First-principles data

| formula | symmetry | case | theory | remark | result |
|---|---|---|---|---|---|
| IrAl | Pm-3m | interstitial P, most stable site, P next to 2 Al and 4 Ir, P taken from P2 gas | r²SCAN+rVV10 on rescaled r²SCAN geometries | not checked against measurements; the real crystal is probably full of vacancies, unlike this ideal one; the small cell strains the interstitial, raising its energy | energy of solution ΔE_sol (ZPE not included) 5.91 eV; heat of solution with the ZPE correction calculated in r2SCAN 5.97 eV |
| Mo(Sn) Σ3 (111)/[1-10] symmetric tilt grain boundary, bcc Mo host with Sn at the boundary | - | one Mo atom replaced by solute per 0.69 nm² of GB, 2.9 Å from the boundary plane | r2SCAN | this method missed its lab check | E_seg vs. substitutional solute in bulk Mo (E_seg < 0: segregation favored) -0.06 eV |
| the reaction TiI4* + SiH3* → TiI3* + SiH3I* on Si/Ti-terminated Ti5Si3(0001) | - | - | harmonic transition-state theory on rev-vdW-DF2 | this method missed its lab check on barriers; the program warned about an electronic state | log10 of the forward rate coefficient in s⁻¹ per surface site at 200 °C, for unit coverages of the reactants 0.0; log10 of the forward rate coefficient in s⁻¹ per surface site at 300 °C, for unit coverages of the reactants 2.1; log10 of the forward rate coefficient in s⁻¹ per surface site at 400 °C, for unit coverages of the reactants 3.6 |
| isolated neutral Ag–Os atom pair | - | lowest electronic state found, head-on collision, vs. center-of-mass energy | scalar-relativistic ωB97M-V | not checked against measurements | distance of closest approach r0 at E = 300 eV 0.970 Å; distance of closest approach r0 at E = 1000 eV 0.737 Å; distance of closest approach r0 at E = 3000 eV 0.542 Å |
| process e⁻ + WF5(NCO) → WF5⁻ + NCO (DEA, gas phase) | - | - | ωB97M-V//ωB97X-D3(BJ) | not checked against measurements; far from the other functionals | Eth (thermochemical, 0 K) 1.20 eV |
| amorphous InGaZnO_x (In/Ga/Zn molar ratio 1/1/2) | - | In atom (neighbours O at 2.05, 2.09, 2.13, 2.17 and 2.21 Å; nearest metal Zn at 3.03 Å; 4.07 Å from the defect) at an O vacancy (charge +1; the missing O was bonded to 3 In and 1 Zn; nearest metals Zn at 1.9 Å, In at 2.1 Å, In at 2.4 Å, In at 2.7 Å and Zn at 3.6 Å) | LAK on r²SCAN geometries | a learned potential made the glass; it may ionize in a larger cell; this form is never the stable one in HSE06 | s-orbital spin population in the atom's PAW sphere 0.008 electrons; p-electron spin moment of the atom within its PAW sphere 0.003 electrons; d-orbital spin population in the atom's PAW sphere 0.001 electrons |
| an adlayer of atomic Cl on Ru/Si-terminated CsCl-type RuSi(110) | - | 0.97 nm² cell | rev-vdW-DF2 | not checked against measurements | average formation energy per adsorbate at a coverage of 8.2 nm⁻², relative to gas-phase Cl2 -1.56 eV; average formation energy per adsorbate at a coverage of 9.3 nm⁻², relative to gas-phase Cl2 -1.49 eV; average formation energy per adsorbate at a coverage of 10.3 nm⁻², relative to gas-phase Cl2 -1.34 eV; average formation energy per adsorbate at a coverage of 12.3 nm⁻², relative to gas-phase Cl2 -1.09 eV |
| sinoite (N2OSi2) | - | antimony atom occupying a silicon lattice site, charge 0, spin 1/2, about C1 symmetry, nucleus: Sb with 1 O at 1.98 Å and 3 N at 1.99 to 2.02 Å, part of the defect and with the most spin | HSE06 | the isotropic part lacks core polarization | isotropic ¹²¹Sb hyperfine coupling constant 8947 MHz; ¹²¹Sb dipolar hyperfine coupling T (A∥ = a_iso + 2T) 153 MHz |
| t-phase Hf0.5Zr0.5O2 (P42/nmc) with 3.12% Ca (cation-site basis) and 1.56% compensating O vacancies (O-site basis) | - | film constrained in plane to the (111) net of the polar phase, biaxially strained by +1%, own lowest-energy orientation, alloy modeled by one Zr16Hf15CaO63 SQS | LDA | the same calculation in r2SCAN+rVV10 missed its lab check | energy relative to the polar orthorhombic Pca2_1 film 19.3 meV per formula unit |
| single Al atom on freestanding 1H-WSe2 monolayer with an Se divacancy formed by removing the top and bottom Se atoms of one column | - | adsorbed state, 79-atom supercell of the sheet | HSE06+rVV10 on r²SCAN+rVV10 geometries | - | HOMO level, with the atom-side vacuum level as zero -5.23 eV; lowest unoccupied molecular orbital (LUMO) energy with respect to the vacuum on the atom's side of the sheet -4.15 eV |
| tetragonal (P42/nmc) ZrO2 doped with 6.25 at.% Si (cation basis) | - | film constrained in plane to the (111) net of the polar phase, biaxially strained by +1%, own lowest-energy orientation, alloy modeled by one Zr30Si2O64 SQS | r2SCAN | not checked against measurements; the tetragonal cell is distorted, and is tetragonal only on average | average high-frequency dielectric constant ε∞ 4.92 |
| clean copper (111) versus OH-terminated amorphous SiO2 (4.1 OH/nm²) | - | initial uptake of methoxo(methyl)bis(methylcyclopentadienyl)hafnium after the inhibitor butylphosphonic acid (100 Pa; a full layer wherever it stays), partial pressure of the precursor: 10 Pa | transition-state theory on optB88-vdW//r²SCAN+rVV10 (no better than guessing on published processes) | r2SCAN+rVV10 missed its lab check on sticking probabilities; first steps on ideal surfaces, not a film's selectivity; one patch of a glass that a learned potential made; the limits are for a further step that takes 1 s or no time; the reference surface relaxed to a lower form; the slab has a lower form; this approach missed its lab check on selectivity; uptake on Cu(111) is rough; uptake on SiO2 is rough | minimum log10 ratio of the uptake rate on Cu(111) to that on SiO2 at 150 °C -29.7; minimum log10 ratio of the uptake rate on Cu(111) to that on SiO2 at 250 °C -26.2; minimum log10 ratio of the uptake rate on Cu(111) to that on SiO2 at 350 °C -23.8; upper bound of log_10(r_Cu(111)/r_SiO2), r = uptake rate, at 150 °C -22.1; upper bound of log_10(r_Cu(111)/r_SiO2), r = uptake rate, at 250 °C -17.6; upper bound of log_10(r_Cu(111)/r_SiO2), r = uptake rate, at 350 °C -14.5 |
| single Co adatom on Cu(111) with Al in a quarter of its top layer | - | - | r²SCAN+rVV10 | not checked against measurements; the added element's arrangement is assumed | ΔE_hop, easy direction 0.272 eV |
| InGaZnO4 (indium gallium zinc oxide) | P2/m, No. 10 | aluminum atom occupying a zinc lattice site, Ga and Zn ordered in rows, charge +1, atom: Al with 5 O at 1.79 to 2.24 Å, part of the defect | HSE06 ΔSCF on r²SCAN geometries | such values missed their lab check, which had only other elements | Al 2p XPS chemical shift vs. Al on the Ga site (q = 0) 0.61 eV |
| the reaction TiF4* + SiH3* → TiF3* + SiH3F* on Si-terminated C54-TiSi2(111) | - | - | harmonic transition-state theory on optB88-vdW//rev-vdW-DF2 | the same calculation in rev-vdW-DF2 missed its lab check on barriers; only an estimate, as no saddle converged | log10 of the forward rate coefficient in s⁻¹ per surface site at 200 °C, for unit coverages of the reactants 7.3; log10 of the forward rate coefficient in s⁻¹ per surface site at 300 °C, for unit coverages of the reactants 8.1; log10 of the forward rate coefficient in s⁻¹ per surface site at 400 °C, for unit coverages of the reactants 8.7; lg(k_rev/s⁻¹) at 300 °C, site-normalised, unit coverages 6.8 |
| LaAu intermetallic | Pnma, No. 62 | relaxed using the r2SCAN functional, b the shortest axis and a the longest | r2SCAN | - | G/A (ballistic) across (111) 0.311 ×10¹⁵ S/m² |